Calculated properties

At the r²SCAN+D3(BJ)-ATM level, the (010) surface plane of YScGe2 (Pmc21) (16.7 Å thick film) shows a vacuum work function of 3.5 eV.

At the LDA level, the (010) surface plane of iridium monoboride (Pnma) (7.6 Å thick film) shows a vacuum work function of 5.1 eV.

At the PBEsol level, the (100) surface of TiCoGe (Pnma) (12.3 Å film) shows a vacuum work function of 3.0 eV.

At the PBEsol level, the (311) surface plane of Mn3Pt (Pm-3m) (6.5 Å thick film) (remark: doubtful) shows a vacuum work function of 4.3 eV.

At the optB88-vdW level, the (010) surface plane of V5Ge (Cmmm) (6.1 Å thick film) shows a vacuum work function of 5.0 eV.

At the PBEsol level, the (11-20) surface plane of CoNiCu4 (P3m1) (7.5 Å thick film) shows a vacuum work function of 4.5 eV.

As measured, BaB6 (Pm-3m) has a work function of 3.5 eV (thermionic). At the PBEsol level, the (110) surface plane of barium hexaboride (Pm-3m) (15.0 Å thick film) shows a vacuum work function of 4.6 eV.

According to r2SCAN, the (100) surface plane of Y2ZrP3 (I4/mmm) (9.7 Å thick film) has a vacuum work function of 3.6 eV.

According to HISS, the (10-10) surface of ScCuIn (P-62m) (19.0 Å film) has a vacuum work function of 3.8 eV.

According to HSEsol, the (100) surface plane of MoAlSb (I4mm) (8.6 Å thick film) has a vacuum work function of 4.5 eV.

At the AM05 level, the (10-10) surface plane of Mg5Bi (P-62m) (14.4 Å thick film) shows a vacuum work function of 2.9 eV.

At the r2SCAN level, an atomically thin sheet of PdCo2Ta4Se12 shows a vacuum work function of 5.2 eV.

At the PBEsol level, the (010) surface plane of TiTaAl2C4 (C2/m) (4.6 Å thick film) shows a vacuum work function of 4.6 eV.

According to optB88-vdW, the (010) surface plane of Fe2Pd6Cu (Fmmm) (10.9 Å thick film) has a vacuum work function of 5.0 eV.

At the PBEsol level, a film, in (100) orientation, of Ni2AuZn (film thickness ~8 Å, plane indexed on the ordered lattice, Pt replacing the outermost Au atoms) shows a vacuum work function of 5.2 eV.

According to r2SCAN, the (001) surface plane of Pt6Ni5Zn (Immm) (17.2 Å thick film) (remark: doubtful) has a vacuum work function of 5.2 eV.

According to PBEsol, the (100) surface plane of Ga2AsSb (P21) (7.6 Å thick film) (remark: doubtful) has a vacuum work function of 4.3 eV.

At the r2SCAN level, Al at the Si position in a sheet of InSiTe3 (1 out of 6) shows a vacuum work function of 5.6 eV.

At the LDA level, the (110) surface plane of ScAgZnAl (F-43m) (4.5 Å thick film) shows a vacuum work function of 4.4 eV.

According to PBEsol, the (010) surface of Nb5Al (Cmmm) (13.6 Å film) has a vacuum work function of 4.8 eV.

According to r²SCAN+rVV10, the (001) surface plane of CaNiGa2 (Cmcm) (10.3 Å thick film) has a vacuum work function of 4.2 eV.

According to HSE06, the (010) surface plane of YPtAg (Cmcm) (9.5 Å thick film) has a vacuum work function of 2.7 eV.

According to LDA, the (100) surface plane of YFePdSi2 (I-4m2) (11.8 Å thick film) has a vacuum work function of 4.1 eV.

According to r2SCAN, the (110) surface of Y2CuO4 (Cmce) (7.4 Å film) has a vacuum work function of 4.4 eV.

At the PBEsol level, a (110) film of TiW2Mn (about 9 Å thick, with Zr for the outermost Ti) shows a vacuum work function of 4.4 eV.

According to r2SCAN, the (10-11) surface plane of Ta6Fe7 mu phase (12.3 Å thick film) has a vacuum work function of 4.2 eV.

At the r2SCAN level, the (001) surface of Ba2SnBi2 (Immm) (10.2 Å film) shows a vacuum work function of 1.4 eV.

According to r²SCAN+SOC, the (001) surface plane of Ta2Nb9 (C2/m) (18.6 Å thick film) has a vacuum work function of 3.9 eV.

According to PBEsol, the (11-20) surface plane of SrMgZn2Ge2 (P-3m1) (4.3 Å thick film) has a vacuum work function of 3.9 eV.

According to PBEsol, a film, in (110) orientation, of MgSc2Ir (film thickness ~9 Å, plane indexed on the ordered lattice, Co replacing the outermost Ir atoms) has a vacuum work function of 3.5 eV.

According to HSE06, the (100) surface plane of Au7CuAl2 (I4/mmm) (8.3 Å thick film) has a vacuum work function of 4.7 eV.

According to PBEsol, the (11-20) surface plane of CoNi3Cu3 (R3m) (3.7 Å thick film) has a vacuum work function of 4.6 eV.